Calculated properties

We ran SG4 on a 2D slab of monoclinic ReW2S4Se2 [Cm] (1-layer-thick film) (remark: doubtful: it includes the strain energy of another functional's geometry) and found that its formation enthalpy is -0.58 eV/atom.
We ran DFT (r2SCAN) on monoclinic ordered Ba0.25Sr0.75PdTe [C2] and found that its formation enthalpy is -1.28 eV/atom.
We ran PET-OMat-S (machine-learned potential) on orthorhombic NiCoSi4 [Pmmn] and found that its formation enthalpy is -0.43 eV/atom.
We ran SevenNet-0 (machine-learned potential) on tetragonal BaTeSe2 [P4mm] and found that its formation enthalpy is -1.11 eV/atom.
We ran DFT-PBEsol on orthorhombic W3S7O2 [Cmmm] and found that its formation enthalpy is -0.32 eV/atom.
When Ti3Cu4Si2 [P-62m] is calculated with PET-MAD-S 1.6 (machine-learned potential), the formation enthalpy is -0.45 eV/atom.
We ran AM05 on stannite Cu2ZnGeSe4 [I-42m] (remark: doubtful: it includes the strain energy of another functional's geometry) and found that its formation enthalpy is -0.25 eV/atom.
We ran DFT-PBEsol on orthorhombic PtV11 [Immm] and found that its formation enthalpy is -0.18 eV/atom.
We ran SevenNet-0 (machine-learned potential) on monoclinic ordered AgTe0.5S1.5 [Cc] and found that its formation enthalpy is -0.04 eV/atom.
We ran DFT (r2SCAN) on orthorhombic InAg2 [Pnma] and found that its formation enthalpy is -0.04 eV/atom.
When orthorhombic Hg2CdS3 [Cmc21] is calculated with PET-MAD-S 1.6 (machine-learned potential), the formation enthalpy is -0.43 eV/atom.
We ran MACE-MPA-0 (machine-learned potential) on orthorhombic PdRb2Se2 [Immm] and found that its formation enthalpy is -0.90 eV/atom.
When HT-TiPtGe [Pnma] is calculated with r²SCAN+SOC (remark: doubtful: it includes the strain energy of another functional's geometry), the formation enthalpy is -0.83 eV/atom.
We ran DFT (r2SCAN) on BaZn2InSn [P4/nmm] and found that its formation enthalpy is -0.46 eV/atom.
We ran DFT (r2SCAN) on tetragonal MoHf2Si2 [P4/mbm] and found that its formation enthalpy is -0.81 eV/atom.
When orthorhombic Mo3Nb2Ta [Amm2] is calculated with DFT (r2SCAN), the formation enthalpy is -0.10 eV/atom.
We ran DFT (r2SCAN) on a sheet of Ta2Mo3S5Se5 [Cm] (1 layer) (remark: doubtful: it includes the strain energy of another functional's geometry) and found that its formation enthalpy is -0.93 eV/atom.
When trigonal Ni2Cu2ScLa [P-3m1] is calculated with DFT-PBEsol, the formation enthalpy is -0.26 eV/atom.
When TiCoRh [P2/c] is calculated with DFT (r2SCAN) (remark: doubtful: it relaxed to a cell whose proportions differ from the given one's by over 8%), the formation enthalpy is -0.46 eV/atom.
When UNi4Pt [R3m] is calculated with DFT (r2SCAN), the formation enthalpy is -0.28 eV/atom.
When CoAuSn4 [R-3m] is calculated with N12 (remark: doubtful: it includes the strain energy of another functional's geometry), the formation enthalpy is -0.18 eV/atom.
We ran rev-vdW-DF2 on tetragonal Sr2OPo [P4/nmm] (remark: doubtful: it includes the strain energy of another functional's geometry) and found that its formation enthalpy is -2.25 eV/atom.
When Mg2HfGa5 [I4/mmm] is calculated with hybrid DFT (HSE06) (remark: doubtful: it includes the strain energy of another functional's geometry), the formation enthalpy is -0.22 eV/atom.
We ran hybrid DFT (HSE06) on K3LaF6 [C2/m] and found that its formation enthalpy is -3.40 eV/atom.